{"compound": "TiHf2C2N", "space_group": "I4mm, tetragonal", "system": "-4.5% axial strain along [110] at fixed cross-section", "method": "PBE", "mean density of states in a window of roughly ±0.2 eV centred on EF [states/eV per atom]": 0.227}
{"compound": "AlB2-type VB2", "space_group": "P6/mmm", "system": "-1% biaxial strain in the (0001) plane", "method": "PBEsol", "mean density of states in a window of roughly ±0.2 eV centred on EF [states/eV per atom]": 0.396, "mean magnitude of the group velocity on the Fermi surface [10⁵ m/s]": 5.056, "ΔE vs. the undeformed cell [meV/atom]": 3.694, "half-trace of the in-plane stress tensor (compression negative) [GPa]": -7.916}
{"compound": "InSe", "space_group": "P63/mmc, hexagonal", "system": "same cell size and shape as InTe", "method": "r2SCAN", "mean density of states in a window of roughly ±0.2 eV centred on EF [states/eV per atom]": 0.438}
{"compound": "TaSTe", "space_group": "R3m, rhombohedral", "system": "same cell size and shape as ReSTe", "method": "SCAN", "mean density of states in a window of roughly ±0.2 eV centred on EF [states/eV per atom]": 1.512, "mean magnitude of the group velocity on the Fermi surface [10⁵ m/s]": 1.669}
{"compound": "TaWMo2", "space_group": "P2/m, monoclinic", "system": "(001) biaxial strain, ε = +1%", "method": "PBEsol+SOC", "mean density of states in a window of roughly ±0.2 eV centred on EF [states/eV per atom]": 0.415, "mean magnitude of the group velocity on the Fermi surface [10⁵ m/s]": 7.023}
{"compound": "Ti2Fe4SnC", "space_group": "P4/mmm", "method": "rSCAN", "remark": "doubtful", "mean density of states in a window of roughly ±0.2 eV centred on EF [states/eV per atom]": 0.151}
{"compound": "Fe3GaN", "space_group": "Pm-3m, cubic", "method": "LAK", "remark": "doubtful: a missing or small moment may come from starting with too little spin, or none", "mean density of states in a window of roughly ±0.2 eV centred on EF [states/eV per atom]": 0.658}
{"compound": "Ni3Ga4", "space_group": "C2/m, monoclinic", "system": "shear strain of +4.5% between the [010] and [100] directions", "method": "LDA", "mean density of states in a window of roughly ±0.2 eV centred on EF [states/eV per atom]": 0.458}